Computed values

| Compound | Case | Functional | Remark | ²⁷Al principal hyperfine constant Aii (smallest in magnitude) [MHz] | Aluminum-27 A-tensor principal value ranked second by magnitude [MHz] | Largest-magnitude principal value of the ²⁷Al hyperfine tensor [MHz] |
|---|---|---|---|---|---|---|
| w-AlN | O at the N position adjacent to Zr at the Al position (O_N–Zr_Al), charge +1, spin 1/2, about Cs symmetry, nucleus: Al with 4 N at 1.87 to 1.90 Å, 3.3 Å from the atom with the most spin | HSE | the isotropic part lacks core polarization | 17.5 | 18.2 | 22.3 |